Calculated properties

Q: What does HSE06 give for MgSn2F6 (011) (#14) (top layer F, then Sn, from the bulk band edges)?
A: The electron affinity is 2.5 eV.